First-principles data

1. Al1 As2 Ga1 in P3m1, No. 156, (11-20) surface plane, film thickness 12.0 Å: DFT-PBEsol mean nearest-neighbour distance 2.440 Å, z<sub>max</sub> − z<sub>min</sub> of the slab's atomic positions 10.47 Å, minimum interatomic distance 2.408 Å
2. C3 Hf1 Nb2 Ta1 in R3m, No. 160, (11-20) surface plane, film thickness 4.8 Å: DFT-PBE mean nearest-neighbour distance 2.108 Å, z<sub>max</sub> − z<sub>min</sub> of the slab's atomic positions 3.367 Å, minimum interatomic distance 2.010 Å
3. indium monobismuthide (InBi) in P4/nmm, No. 129, (100) surface plane, film thickness 9.8 Å: DFT-PBEsol mean nearest-neighbour distance 3.120 Å, z<sub>max</sub> − z<sub>min</sub> of the slab's atomic positions 7.205 Å, minimum interatomic distance 3.116 Å
4. Si4Ge2As3P3, sheet: DFT-PBE mean nearest-neighbour distance 2.347 Å, vertical distance between the top and bottom atoms 4.867 Å, cell length a 3.658 Å, lattice constant b 21.30 Å, mean bond length at the Ge site for 4-fold coordination 2.403 Å, mean bond length at the Si site for 4-fold coordination 2.373 Å